Formula, Space group, System, Functional, Remark, Result
amorphous Si3N4 with 4.3 NH2 and 4.3 NH per nm², -, "inhibitor layer of CF3COOH (bound by CF3COOH + NH2* → C2O2F3* + NH3), 1.16 nm² cell", rev-vdW-DF2//r²SCAN+rVV10, r2SCAN+rVV10 missed its lab check on layers' densities and losses; one patch of a glass that a learned potential made; the slab has a lower form, reaction energy per added molecule from 0 to 0.9 per nm² -0.90 eV; reaction energy per added molecule from 0.9 to 1.7 per nm² -0.59 eV; reaction energy per added molecule from 1.7 to 2.6 per nm² -0.51 eV; reaction energy per added molecule from 2.6 to 3.4 per nm² -0.26 eV; reaction energy per added molecule from 3.4 to 4.3 per nm² -0.05 eV
isolated neutral Br–Ta atom pair, -, "lowest electronic state found, relative to the separate atoms", scalar-relativistic ωB97M-V, "not checked against measurements; lacks spin-orbit coupling, which matters here", interatomic potential energy U(r) at r = 1.1 Å 132.2 eV; interatomic potential energy U(r) at r = 1.2 Å 86.81 eV; interatomic potential energy U(r) at r = 1.3 Å 55.90 eV; interatomic potential energy U(r) at r = 1.4 Å 35.51 eV; interatomic potential energy U(r) at r = 1.5 Å 21.97 eV; interatomic potential energy U(r) at r = 1.6 Å 12.89 eV
gaseous Ni(vtms)(CO)2, -, name: dicarbonyl(vinyltrimethylsilane)nickel, ωB97X-D3(BJ), -, minimum Ni–C distance between central atom and ligand 1.797 Å; longest center-to-ligand Ni–C distance 2.021 Å; C-Ni-C bond angle 114 degrees; smallest C-Ni-vtms angle 121 degrees; largest C-Ni-vtms angle 125 degrees
the gas-phase dissociative ionization e⁻ + InMe2(NCO) → InMe(NCO)⁺ + CH3 + 2 e⁻, -, -, PBE0-D3(BJ)//ωB97X-D3(BJ), not checked against measurements, thermochemical reaction threshold ΔE(0 K) 9.53 eV
Ag at the coincidence interface of Cu(111) with N-terminated wurtzite AlN(000-1), -, "one solute atom per 0.72 nm², matched at 13:9 surface cells, rotated by 13.9°, AlN strained by -2.2% and -2.2%", r2SCAN meta-GGA, "this method missed its lab check; an idealized interface, with no sites tried inside the AlN; the fracture surfaces are metastable; the conductor would break within itself first", "Rice-Wang change in work of separation per solute atom, solute on the Cu fracture surface (negative if embrittling) -0.57 eV; change in work of separation per unit area (solute on the Cu fracture surface) -0.13 J m⁻²"
baddeleyite (ZrO2), -, "Re on the Zr site (Re_{Zr}), in its lowest form at each charge", HSE06 hybrid DFT, the supercell may bias an open shell's anisotropy; not checked against measurements, lowest eigenvalue of the elastic dipole tensor in charge state 0 (positive for lattice expansion) -8.3 eV; median of the three elastic dipole tensor eigenvalues for the defect with charge 0 (positive when the crystal tends to expand) -1.1 eV; largest eigenvalue of the defect force-dipole tensor at charge 0 (positive when the defect expands the lattice) 3.5 eV
gas-phase dissociation GeMe3(NHMe) → GeMe2(NHMe) + CH3, -, -, B2GP-PLYP-D3(BJ)//ωB97X-D3(BJ), not checked against measurements, bond dissociation energy (BDE) at 0 K 3.26 eV
Mo5Si3, "I4/mcm, no. 140", "off-center N on Mo's site, the 4b Mo site", RPBE + defect scattering theory, not checked against measurements, direction-averaged residual resistivity per atomic percent in the dilute limit 49.8 μΩ cm per at.%
gaseous Al(tBu)3, -, name: tris(tert-butyl)aluminium, ωB97X-D3(BJ), -, center-to-ligand Al-C separation 1.990 Å; C-Al-C bond angle 120 degrees
gaseous GeF3(NHMe2), -, name: (dimethylamine)trifluorogermanium, ωB97M-V//ωB97X-D3(BJ), not checked against measurements, adiabatic ionization energy 6.50 eV
NiNbP, "Pnma, no. 62", "r2SCAN structure, axes b < a < c", DFT (PBEsol), -, "ballistic-limit conductance per cross-sectional area, current crossing the (001) plane 0.213 ×10¹⁵ S/m²; ballistic-limit conductance per cross-sectional area, current crossing the (100) plane 0.186 ×10¹⁵ S/m²; ballistic-limit conductance per cross-sectional area, current crossing the (010) plane 0.183 ×10¹⁵ S/m²; ballistic-limit conductance per cross-sectional area, current crossing the (110) plane 0.187 ×10¹⁵ S/m²; ballistic-limit conductance per cross-sectional area, current crossing the (101) plane 0.207 ×10¹⁵ S/m²; ballistic-limit conductance per cross-sectional area, current crossing the (011) plane 0.191 ×10¹⁵ S/m²"
"Sc/P co-substituted Pca2₁ Hf0.5Zr0.5O2 (Sc on 3.12% of cation sites, P on 3.12% of cation sites)", -, "stress-free, one quasi-random Hf15Zr15ScPO64 cell", HSE06 hybrid DFT, -, "one third of the trace of the static dielectric tensor at fixed strain 23.3; static relative permittivity ε_r along the long axis a at constant strain 19.8; static dielectric constant along b at fixed strain 24.2; ε_33^S (static, polar axis c) 25.8"